DFT results

Ir2CuAl4 [R-3m], (10-11) surface, 10.8 Å film; DFT-r2SCAN; vacuum work function: 4.20 eV
intermetallic TiTaAl$_2$ [P4/mmm], gallium-for-aluminum substitution, 1/16 substitution; DFT-HSE06; substitutional energy: -0.01 eV
TiMo3S7Se [Pm], neutral S vacancy (site 7 of 7), 24-atom cell, from the pure elements; vdW-DF-cx (remark: doubtful: it includes the strain energy of another functional's geometry); formation energy: 3.63 eV
Ag$_2$BGaO$_4$ [I-4]; DFT-PBEsol; softest optical mode frequency at q = 0 (negative if unstable): 54.74 cm⁻¹
perovskite gadolinium chromite(100) surface, thickness t = 11.0 Å; HISS (remark: not the ground state); largest local magnetic moment (spin contribution): 6.938 Bohr magnetons
TiPo [P63/mmc], (10-10) surface, 9.7 Å film; DFT-PBEsol; vacuum work function: 3.82 eV
intermetallic Li$_3$MnPt$_4$Sn$_4$ [P-43m]; r2SCAN+rVV10 (remark: not the ground state); formation energy per atom: -0.56 eV per atom
ordered Hg$_{0.5}$Zn$_{0.5}$Te [C222], neutral tellurium self-interstitial, 24-atom host supercell; PBE0-1/3 (remark: doubtful: the cell may not be fully relaxed); computed max. energy gap near E$_F$: 1.022 eV; computed ε(lowest unoccupied) − ε(highest occupied): 1.022 eV
intermetallic FeCo$_3$Ni$_3$(11-20) surface [R3m], thickness t = 3.7 Å; DFT-r2SCAN; surface energy: 2.45 J m⁻²
intermetallic La$_3$IrNi$_2$Sn$_3$(10-10) surface [P-62m], thickness t = 6.4 Å; DFT-HSE06; vacuum work function: 2.56 eV
tantalum niobium titanium carbide (Ta$_2$Nb$_2$TiC$_5$) [R3m], neutral carbon monovacancy (next to 3 Nb and 3 Ti), 40-atom cell, chemical potentials of the pure elements; DFT-PBEsol; formation energy: 0.64 eV
Sc2In2GaN5 [C2/m]; DFT-HSE06; computed bandgap: 2.53 eV
magnesium rhodium germanide (Mg$_2$Rh$_3$Ge$_2$) [R-3m], neutral germanium-on-rhodium antisite (14-fold site), 28-atom cell, chemical potentials of the pure elements; DFT-r2SCAN; formation energy: 1.95 eV
CN [Pnnm]; DFT-HSE06; computed max. energy gap near E$_F$: 5.225 eV; computed ε(lowest unoccupied) − ε(highest occupied): 5.225 eV
Sc2Se3 [P-3m1], sheet, 1 layer; HSE06+D3; IP: 6.98 eV
intermetallic Zr$_{10}$Ga$_3$Bi$_3$ [P-62m], neutral bismuth-on-zirconium antisite (next to 3 Bi, 2 Ga and 10 Zr), 32-atom host supercell; DFT-r2SCAN; density of states N(E) averaged over approximately E$_F$ ± 0.4 eV: 0.636 states/eV per atom